formula  space group  case  functional  remark  result
zincblende AsGa  -  substitutional gold impurity at the gallium site, charge 0, spin 1, about C3v symmetry, nucleus: Ga with 4 As at 2.45 to 2.47 Å, 3.99 Å from the atom with the most spin, mean of 6 alike  HSE  the ground state is unsure; sensitive to the k-mesh  spin-up minus spin-down electron count in the atom's Voronoi cell 0.018 electrons; site-projected net spin of s character (PAW sphere) -0.001 electrons; p-orbital spin population in the atom's PAW sphere 0.009 electrons; d-orbital spin population in the atom's PAW sphere 0.008 electrons
amorphous In-Ga-Zn oxide (In:Ga:Zn = 2:1:2)  -  O atom (of a hydroxyl; neighbours Zn at 2.04 Å (which has 5 O), Zn at 2.08 Å (4 O), In at 2.26 Å (5 O); H at 0.989 Å; 0.99 Å from the defect) at interstitial H (charge -1; as a hydroxyl; nearest metals Zn at 2.4 Å, Zn at 2.5 Å, In at 2.7 Å, In at 2.9 Å and In at 3.0 Å)  LAK ΔSCF on r2SCAN geometries  a learned potential made the glass; it may ionize in a larger cell; metals trap two of the electrons, and in HSE06 such forms are almost never as stable as charge +1; includes a lasting rearrangement of the glass; without the cell's charged background, about 0.2 eV higher per unit of positive charge  ΔEB(O 1s) with respect to the pristine-film O average 0.71 eV
Ni  Fm-3m  free-standing 3 nm thick (111) film, 15 atomic layers, 300 K, current along [10-1]  RPBE on rescaled PBEsol geometries  not checked against measurements  ballistic-limit G/W (chemical potential shift Δμ = -0.2 eV) 58.8 G₀/nm; ballistic-limit G/W (chemical potential shift Δμ = -0.1 eV) 59.8 G₀/nm; ballistic-limit G/W (chemical potential shift Δμ = +0.1 eV) 62.2 G₀/nm; ballistic-limit G/W (chemical potential shift Δμ = +0.2 eV) 55.6 G₀/nm
amorphous In-Zn oxide (In:Zn = 1:2)  -  Zn atom (bonded to 4 O at 1.94 to 2.02 Å), defect-free, quenched sample 7  r2SCAN with semicore states  such values missed their lab check; a learned potential made the glass  QCC C_Q for Zn-67 25.1 MHz
cleavage of the Ge–Si bond by aqueous F⁻ in the GeH₂F-SiH₃ cluster model of SiGe  -  microsolvated by 3 additional H2O, c(etchant) = 1 mol/L, direct path without an adduct  r2SCAN-D4/SMD//B3LYP-D4  this method missed its lab check  reactant-complex free energy at 25 °C, referenced to the free reactants 34.4 kJ mol⁻¹; Gibbs energy of the first transition state relative to the separated reactants (Ge-F forms, Ge-O forms and Ge-Si breaks, 25 °C) 143.6 kJ/mol; ΔG of the intermediate vs. separated reactants (bond broken, new group bound to the center, 25 °C) 129.5 kJ mol⁻¹; relative Gibbs energy of TS2 (hydrogen transfer, 25 °C, separated reactants as zero) 122.1 kJ mol⁻¹; relative free energy of the product complex (PC) at 25 °C, with the sum of the isolated reactants set to zero -8.7 kJ mol⁻¹
the reaction SiH3Cl* → SiH3* + Cl* on Si-terminated tetragonal WSi2(112) precovered with 12.9 O per nm²  -  1.24 nm² cell  harmonic transition-state theory on r2SCAN+rVV10//rev-vdW-DF2  the same calculation in rev-vdW-DF2 missed its lab check on clean surfaces' barriers; the surface itself rearranges; may include a further rebuilding of the surface  base-10 logarithm of the per-site reverse rate constant in s⁻¹ at 300 °C and unit coverages -5.1; common logarithm of the reaction probability per surface collision from the gas phase at 300 °C, layer blocking not included -13.8
Ru(CH₂CHCHCH₂)(CO)₃(ads) → Ru(CH₂CHCHCH)(CO)₃(ads) + H(ads) on Ru(0001) at a NH precoverage of 7.5 nm⁻²  -  surface cell area 1.59 nm²  RPBE//rev-vdW-DF2  the layer has a lower arrangement that the search missed  apparent activation barrier, referenced to the gas-phase reactant 0.97 eV
SiHI₂ adsorbed on Ni/Si-terminated NiSi(111) precovered with 1.3 iPr-amd per nm²  -  1.54 nm² cell, iPr-amd: N,N'-diisopropylacetamidinate  optB88-vdW//rev-vdW-DF2  the same calculation in rev-vdW-DF2 missed its lab check on clean surfaces; an adsorbed state may be short-lived; the clean surface's cell may differ in width  change in E_ads with respect to the pristine surface (positive = less strongly bound) 0.14 eV
interstitial Hf in amorphous TiN  -  initial guess: largest voids, structure relaxed, mean across sites  r²SCAN  this method missed its lab check; a learned potential made the glass; an estimate, as the glass settled further at some sites; single hops understate the barrier to diffusion  solution energy at the easiest hop's saddle against bulk Hf 0.70 eV
baddeleyite-type HfO₂  -  complex of the oxygen self-interstitial and a substitutional zirconium impurity at the hafnium site, charge +1, spin 1/2, about C1 symmetry, nucleus: O with 1 O at 1.37 Å, 2 Hf at 2.17 to 2.34 Å and 1 Zr at 2.29 Å, 1.37 Å from the atom with the most spin  r2SCAN on HSE06 geometries  this charge is never the stable one; in a test radical the isotropic part was over 25% off the all-electron value  isotropic hyperfine interaction with the oxygen-17 nucleus -23.6 MHz; ¹⁷O anisotropic HFCC A_aniso (A∥ = A_iso + 2A_aniso) -28.5 MHz
Si(GeH₃)(OH)₂-GeH₃ + H₂SO₅ reaction in water (Si–Ge bond oxidation, cluster model of SiGe)  -  1 mol dm⁻³ preassociated etchant, 3 further water molecules treated explicitly, oxidation in more than one elementary step  r2SCAN-D4/SMD//B3LYP-D4  this method missed its lab check; ωB97M-V's barriers for Ge and SiGe are far above those from measured etch rates  Δ‡G at 25 °C (greatest increase from the reactants or any preceding local minimum) 54.1 kJ mol⁻¹; log10 of the Eyring rate constant per bond (s⁻¹) at 25 °C and 1 M preassociated etchant 3.3
bare (101̄0)-oriented β-Si₃N₄ surface  -  Hf atom (in C6H17HfN3; bonded to 3 N, and to 2 N of the surface) of reacted Hf(NMe2)4 (split into C6H17HfN3 (on N and Si), H (on N) and C2H6N (on Si)), adsorption density 0.76 nm⁻²  r2SCAN on r2SCAN+rVV10 geometries  other products may be lower  Q_Bader of Hf (ground state) 2.32 e
amorphous Ga-Zn oxide (Ga:Zn = 5:1)  -  O atom (bonded to 3 Ga; 2.89 Å from the defect) at an O vacancy (charge 0; the missing O was bonded to 3 Ga; nearest metals Ga at 1.4 Å, Ga at 1.6 Å, Ga at 2.6 Å, Ga at 3.3 Å and Ga at 3.3 Å)  LAK on r2SCAN geometries  such values missed their lab check; a learned potential made the glass; includes a lasting rearrangement of the glass  ¹⁷O QCC (C_Q) 5.75 MHz
gaseous SeMe(OtBu)⁺  -  doublet, cation of: (tert-butoxo)(methyl)selenium  ωB97X-D3(BJ)  -  zero-point vibrational energy 4.460 eV
isolated slab with 6 metal-atom layers built from bulk P21/c ZrO₂ in the (1̄11) orientation  -  with 2 H2O taken up on each face, doped with 1 Si for Zr per 44 Å² cell, dopants in the outermost cation layer  one-shot HSE06 on r2SCAN+rVV10 orbitals and geometries  not checked against measurements; includes a lasting rearrangement of the host  E_sol (α-cristobalite in, m-ZrO₂ out) 0.848 eV per Si
Si-I  -  complex of nitrogen at an interstitial site and substitutional germanium, total magnetic moment 1 μB for q = 0 and 0 μB for q = -1, metastable configuration at q = 0  HSE  such values missed their lab check  spectral width of the emission at T = 0 K (e⁻ capture, initial q = 0) 0.10 eV; free-to-bound emission linewidth at 0 K (hole capture in charge state -1) 0.07 eV